Q: What does r2SCAN with semicore states give for an O atom (bonded to 1 In, 1 Ga and 2 Zn at 1.89 to 2.21 Å) in amorphous InGaZnO4 of low density (5.24 g/cm³) (defect-free, quenched sample 7) (remark: such values missed their lab check; a learned potential made the glass)?
A: The ¹⁷O quadrupolar coupling constant C_Q is 1.69 MHz.

Q: What does r2SCAN with semicore states give for an O atom (bonded to 2 In and 2 Zn at 2.00 to 2.23 Å) in amorphous In-Zn oxide (In:Zn = 1:5) (defect-free, quenched sample 1) (remark: such values missed their lab check; a learned potential made the glass)?
A: The ¹⁷O quadrupolar coupling constant C_Q is -1.52 MHz.

Q: What does LAK on r2SCAN geometries give for an O atom (bonded to 3 In and 1 Zn; 2.75 Å from the defect) at an O vacancy holding one H (charge -1; as H on metal; the missing O was bonded to 3 In and 1 Zn; nearest metals In at 1.7 Å, Zn at 2.1 Å, In at 2.5 Å, In at 2.6 Å and In at 3.4 Å) in a-In–Ga–Zn–O with cation ratio In:Ga:Zn = 5:1:3 (remark: such values missed their lab check; a learned potential made the glass; it may ionize in a larger cell; metals trap two of the electrons, and in HSE06 such forms are almost never as stable as charge +1; the sign means little, as η is near 1)?
A: The ¹⁷O quadrupolar coupling constant C_Q is -2.43 MHz.

Q: What does LAK on r2SCAN geometries give for an O atom (bonded to 3 In and 1 Zn at 2.03 to 2.23 Å) in amorphous indium-zinc oxide (1:1 In:Zn) (no defects, quench #1) (remark: such values missed their lab check; a learned potential made the glass)?
A: The ¹⁷O quadrupolar coupling constant C_Q is 3.02 MHz.

Q: What does r²SCAN give for an O atom (bonded to 2 In and 1 Ga at 1.88 to 2.15 Å) in a-In–Ga–Zn–O with cation ratio In:Ga:Zn = 4:1:1 (no defects, quench #2) (remark: such values missed their lab check; a learned potential made the glass)?
A: The ¹⁷O quadrupolar coupling constant C_Q is 4.89 MHz and the EFG asymmetry parameter η is 0.54.

Q: What does HSE06 on r2SCAN geometries give for an O atom (bonded to 2 Ga and 1 Zn; 2.97 Å from the defect) at an O vacancy (charge 0; the missing O was bonded to 3 Ga; nearest metals Ga at 1.4 Å, Ga at 1.7 Å, Ga at 2.1 Å, Ga at 3.5 Å and Ga at 3.5 Å) in a-In–Ga–Zn–O with cation ratio In:Ga:Zn = 1:3:2 (remark: such values missed their lab check; a learned potential made the glass)?
A: The ¹⁷O quadrupolar coupling constant C_Q is 5.55 MHz.

Q: What does LAK on r2SCAN geometries give for an O atom (bonded to 4 In; 3.93 Å from the defect) at an O vacancy holding one H (charge -1; as H on metal; the missing O was bonded to 4 In; nearest metals In at 1.7 Å, In at 1.9 Å, In at 2.2 Å, In at 3.1 Å and In at 3.7 Å) in amorphous In-Ga-Zn oxide (In:Ga:Zn = 10:1:1) (remark: such values missed their lab check; a learned potential made the glass; it may ionize in a larger cell; metals trap two of the electrons, and in HSE06 such forms are almost never as stable as charge +1)?
A: The ¹⁷O quadrupolar coupling constant C_Q is 1.62 MHz.

Q: What does LAK on r2SCAN geometries give for an O atom (of a hydroxyl; neighbours In at 2.20 Å (which has 5 O), In at 2.21 Å (5 O), In at 2.62 Å (6 O); H at 0.995 Å; 1.0 Å from the defect) at interstitial H (charge +1; as a hydroxyl; nearest metals In at 2.6 Å, In at 2.7 Å, In at 2.8 Å, In at 2.9 Å and In at 3.1 Å) in a-In$_2$O$_3$ (remark: such values missed their lab check; a learned potential made the glass)?
A: The ¹⁷O quadrupolar coupling constant C_Q is 4.98 MHz and the EFG asymmetry parameter η is 0.86.

Task: estimate the LAK on r2SCAN geometries result for an O atom (bonded to 2 In, 1 Ga and 1 Zn at 1.95 to 2.34 Å) in a-In–Ga–Zn–O with cation ratio In:Ga:Zn = 4:2:3 (no defects, quench #6) (remark: such values missed their lab check; a learned potential made the glass).
Answer: ¹⁷O quadrupolar coupling constant C_Q 2.04 MHz

Task: estimate the LAK on r2SCAN geometries result for an O atom (bonded to 3 Ga; 2.81 Å from the defect) at interstitial H (charge -1; as H on metal; nearest metals Ga at 1.6 Å, Ga at 1.9 Å, Ga at 2.8 Å, Ga at 2.9 Å and Ga at 2.9 Å) in a-Ga$_2$O$_3$ (remark: such values missed their lab check; a learned potential made the glass; usually not the lowest form at this charge).
Answer: ¹⁷O quadrupolar coupling constant C_Q 3.08 MHz

Q: What does HSE06 on r2SCAN geometries give for an O atom (bonded to 2 In and 1 Ga; 3.87 Å from the defect) at interstitial H (charge +1; as a hydroxyl; nearest metals Zn at 2.3 Å, Zn at 2.3 Å, Zn at 2.7 Å, Zn at 2.7 Å and Ga at 2.8 Å) in a-In–Ga–Zn–O with cation ratio In:Ga:Zn = 2:1:3 (remark: such values missed their lab check; a learned potential made the glass)?
A: The ¹⁷O quadrupolar coupling constant C_Q is 5.70 MHz.

Q: What does LAK on r2SCAN geometries give for an O atom (bonded to 1 In and 2 Ga; 3.64 Å from the defect) at an O vacancy (charge 0; the missing O was bonded to 3 In; nearest metals In at 1.8 Å, In at 2.0 Å, In at 2.6 Å, Ga at 3.4 Å and Ga at 4.0 Å) in a-In–Ga–Zn–O with cation ratio In:Ga:Zn = 1:2:1 (remark: such values missed their lab check; a learned potential made the glass; includes a lasting rearrangement of the glass)?
A: The ¹⁷O quadrupolar coupling constant C_Q is 4.89 MHz.

Task: estimate the HSE06 on r2SCAN geometries result for an O atom (bonded to 1 In and 3 Zn; 2.94 Å from the defect) at an O vacancy (charge 0; the missing O was bonded to 1 In and 3 Zn; nearest metals Zn at 1.8 Å, Zn at 1.8 Å, Zn at 1.8 Å, In at 2.2 Å and Zn at 3.1 Å) in amorphous In-Zn oxide (In:Zn = 1:3) (remark: such values missed their lab check; a learned potential made the glass; includes a lasting rearrangement of the glass).
Answer: ¹⁷O quadrupolar coupling constant C_Q -1.73 MHz

Task: estimate the r²SCAN result for an O atom (bonded to 2 In, 1 Ga and 1 Zn; 3.76 Å from the defect) at interstitial H (charge -1; as H on metal; nearest metals Zn at 1.8 Å, In at 1.9 Å, Zn at 2.9 Å, Ga at 3.0 Å and Zn at 3.2 Å) in a-In–Ga–Zn–O with cation ratio In:Ga:Zn = 1:1:2 (remark: such values missed their lab check; a learned potential made the glass; usually not the lowest form at this charge).
Answer: ¹⁷O quadrupolar coupling constant C_Q 2.95 MHz and EFG asymmetry parameter η 0.83

Task: estimate the r2SCAN with semicore states result for an O atom (bonded to 2 In and 2 Ga at 1.90 to 2.37 Å) in a-In–Ga–Zn–O with cation ratio In:Ga:Zn = 2:3:1 (no defects, quench #2) (remark: such values missed their lab check; a learned potential made the glass).
Answer: ¹⁷O quadrupolar coupling constant C_Q -2.90 MHz